Computed values

At the LAK level, Ti at Hf's lattice site in an m-HfO₂(010) stack between TiN(001) electrodes (3.3 Å from the electrode's outer plane at interface 1, in the monoclinic HfO2, at a site bonded to 7 O, 9.4×10¹³ per cm²) (remark: one site in one model; includes another atom's leaving its site) shows an electrons donated by the defect to the electrode (Bader) of -0.16 and a titanium Bader charge of 2.30 e.
At the ωB97X-D3(BJ) level, gaseous SeO2Cl2⁺ (doublet, cation of: dichlorodioxoselenium) shows a bond angle ∠(O–Se–O) of 108 deg.
At the transition-state theory with Eckart tunneling on ωB97M-V//ωB97X-D3(BJ) level, the gas-phase insertion pathway from MoOCl₃ + SiH₂ to MoO(SiH₂Cl)Cl₂ (remark: this method missed its lab check on rates; in ωB97M-V at 300 °C it's limited by collisions, so only an upper bound; overstated, as the saddle lies below the reactants; may be far slower at low pressure) shows a high-pressure-limit log₁₀(reaction efficiency per collision) at 100 °C of 0.0, a high-pressure-limit log₁₀(reaction efficiency per collision) at 200 °C of 0.0, a high-pressure-limit log₁₀(reaction efficiency per collision) at 300 °C of 0.0 and a high-pressure-limit log₁₀(reaction efficiency per collision) at 400 °C of 0.0.
At the ωB97M-V//ωB97X-D3(BJ) level, the gas-phase ion-pair formation e⁻ + Ti(OMe)3(SMe) → Ti(OMe)2(SMe)⁺ + OCH3⁻ + e⁻ (remark: not checked against measurements) shows a thermodynamic threshold energy at 0 K of 9.33 eV.
According to TASK on r2SCAN geometries, InGaZnO4 (R3m) with Zr on 11.1% of the Zn sites (1.4×10²¹ cm⁻³) (crystal with Ga and Zn in separate layers, periodic array of neutral dopants, at the undoped r2SCAN lattice, no spin-orbit coupling) (remark: the same calculation in HSE06 missed its lab check) has a rigid-band blue shift of the absorption edge of the undoped host at the same electron density of 1.798 eV, a m*e,opt of the undoped host in the RBA at matched carrier density of 0.639 m0 and a bare plasma energy for the same number of electrons in the rigid bands of the undoped host of 2.43 eV.
According to PBE0-D3(BJ), the gas-phase reaction SiMe3(SiH3) → SiMe2(SiH3) + Me has a bond dissociation enthalpy at 298 K of 356.5 kJ mol⁻¹ and a ΔS_rxn at 298 K and 1 bar of 173 J/(mol K).
According to r2SCAN-D4//ωB97X-D3(BJ), the gas-phase dissociative ionization e⁻ + Ta(iPr)Cl4 → Ta(iPr)Cl3 + Cl⁺ + 2 e⁻ (remark: not checked against measurements) has a thermodynamic threshold energy at 0 K of 16.99 eV.
According to transition-state theory on r2SCAN+rVV10, tris(acetylacetonato)ruthenium adsorbed on a full inhibitor layer of acetic acid (bound by AcOH + OH* → C2H3O2* + H2O; 3.4 per nm²), less one molecule per cell, on amorphous SiO2 with 4.1 OH per nm² (1.45 nm² cell, gas at 10 Pa) (remark: not checked against measurements; crowded by its periodic images; one patch of a glass that a learned potential made; the slab has a lower form; with estimated vibrations) has a log10 of the equilibrium site occupancy (fraction of sites) by the intact molecule at 250 °C, neglecting reactions of -4.6.
At the PBEsol on rescaled r2SCAN geometries level, the bound I–vacancy pair, with the vacancy on the Sc site, in Al₃Sc (Pm-3m) (I next to 3 Sc and 9 Al, one Al atom moved from its own site to a site of Sc) (remark: not checked against measurements; the small cell strains the interstitial, raising its energy) shows an Eb of interstitial I to the vacancy (no ZPE, Eb > 0 for attraction) of 2.84 eV and a vacancy trap binding energy for the iodine interstitial (attraction positive, r2SCAN ZPVE included) of 2.84 eV.
According to r2SCAN+rVV10, a surface N atom (bonded to H and Si, and to Si of the adsorbate; 0.1 Å below the adsorbate-free surface's top heavy atom) beside the adsorbed product of the step N-H* + N-SiHCl2* → (N)2SiHCl* + HCl (earlier: SiHCl3 binds at N-H and loses Cl as HCl) on β-Si3N4(0001) with 6.0 NH2 and 6.0 NH per nm² (coverage 0.67 per nm²) (remark: the product may have lower forms) has a N–H bond length of 1.01 Å, a N–Si bond length of 1.72 Å and a substrate–adsorbate bond distance d(N–Si) of 1.72 Å.
At the HSE06 ΔSCF on r2SCAN+rVV10 geometries level, a C atom (in C5H7O2; bonded to O and 2 C; one of 2 alike) of reacted acetylacetone (enol) (split into C5H7O2 (on Mg) and H (on O)) on clean MgO(100) surface (coverage 0.71 per nm²) (remark: not checked against measurements; other products may be lower; less sure, as electrons probably drifted into a level that the hole pulls down) shows a ΔBE(C 1s) vs. C bound to O and 2 C in Hacac(g), with bonds of 1.31, 1.38 and 1.49 Å to heavy atoms of -1.70 eV.
According to r²SCAN, Si3Ge (P-4m2) with P on 4.17% of the Si sites (1.5×10²¹ cm⁻³) (ordered alloy, periodic array of neutral dopants, site beside 4 Si, at the undoped r2SCAN lattice, site symmetry -42m, no spin-orbit coupling) (remark: not checked against measurements; another form is close in energy, and other methods may prefer it) has an energy of the conduction valley at 0.33 of the way from Γ to Z relative to the band edge (undoped host) of 0.189 eV and a change on doping in the energy of the conduction valley at 0.33 of the way from Γ to Z relative to the band edge of -0.056 eV.